CdAl5 (P2/m)
functional: PBE+D3
volume: 17 Å^3/atom